First-principles data

According to RPBE//rev-vdW-DF2, SiH3 on Mo(110) with 4.5 preadsorbed N(CH3)2 per nm² (lateral cell area: 1.12 nm²) (remark: the same calculation in rev-vdW-DF2 missed its lab check on clean surfaces; the layer rearranges into a higher form than its reference, and a lower one may exist) has a formation energy (against SiH4(g) and H2(g)) of -0.55 eV and a change in adsorption energy from the clean surface (positive if weaker) of 1.05 eV.
At the r2SCAN+rVV10//rev-vdW-DF2 level, CH3N(CH2)CH2* on Al/Ir-terminated IrAl(110) (remark: the same calculation in rev-vdW-DF2 missed its lab check) shows a formation energy (against CH4(g), NH3(g) and H2(g)) of 2.18 eV.
According to RPBE//rev-vdW-DF2, CH2CC* on O-precovered Ru(0001), 3.9 O nm⁻² (lateral cell area: 1.02 nm²) (remark: the same calculation in rev-vdW-DF2 missed its lab check on clean surfaces) has a formation energy (against CH4(g) and H2(g)) of 4.59 eV and a change in adsorption energy from the clean surface (positive if weaker) of 0.54 eV.
According to r2SCAN+rVV10//rev-vdW-DF2, CCOH adsorbed on Ir(211) (remark: the same calculation in rev-vdW-DF2 missed its lab check) has a formation energy (against CH4(g), H2O(g) and H2(g)) of 2.13 eV.